DFT results

With B3LYP-D4/C-PCM, we obtain for the first transition state in the aqueous cleavage of the Si-Br bond of Si(SiH3)3-Br (a cluster model of silicon after a halogen's etch) by water (1 further explicit water, in pure water, associative path; at this point: Si-O forms) a Si-Br distance (bond to the leaving group) of 2.429 Å, a magnitude of the imaginary frequency of 68 cm-1, a Si-O distance (forming bond) of 2.440 Å and an angle between the forming bond and the bond to the leaving group of 177 degrees. Calculations on the gas-phase ligand exchange SiH3N(CH3)2 + BBr3 → SiH2BrN(CH3)2 + BHBr2 with ωB97X-D3(BJ) yield a Si-Br distance (new bond in the first product) of 2.24 Å, a Si-Br Mayer bond order (new bond in the first product) of 1.09, a Hirshfeld charge on the Si in the first product of 0.35 e, a B-H distance (new bond in the second product) of 1.19 Å, a B-H Mayer bond order (new bond in the second product) of 0.99 and a Hirshfeld charge on the B in the second product of 0.12 e. Calculations on the gas-phase reaction SiCl(CH3)3 + HBr → SiBr(CH3)3 + HCl with ωB97X-D3(BJ) yield a Si-Br distance (new bond in the first product) of 2.24 Å, a Si-Br Mayer bond order (new bond in the first product) of 1.06, a Hirshfeld charge on the Si in the first product of 0.37 e, a H-Cl distance (new bond in the second product) of 1.28 Å and a H-Cl Mayer bond order (new bond in the second product) of 0.99. Calculations on the SiBr4 + Ga(CH3)3 → SiBr3CH3 + Ga(CH3)2Br ligand-exchange transition state in the gas phase (via the spin-singlet route) with ωB97X-D3(BJ) yield a Si-Br distance (breaking bond) of 2.29 Å, a Si-Br Mayer bond order (breaking bond) of 0.96, a Ga-C distance (breaking bond) of 2.10 Å, a Ga-C Mayer bond order (breaking bond) of 0.61, a Si-C distance (forming bond) of 2.38 Å and a Si-C Mayer bond order (forming bond) of 0.53. Calculations on the product-side complex on the gas-phase ligand-exchange pathway from SiBr4 + AlI3 to SiBr3I + AlBrI2 (singlet state) with ωB97X-D3(BJ) yield a Si-Br distance (bond that the reaction breaks) of 4.02 Å, a Si-Br Mayer bond order (bond that the reaction breaks) of 0.00, a Al-I distance (bond that the reaction breaks) of 2.77 Å, a Al-I Mayer bond order (bond that the reaction breaks) of 0.48, a Si-I distance (bond that the reaction forms) of 2.45 Å and a Si-I Mayer bond order (bond that the reaction forms) of 1.05.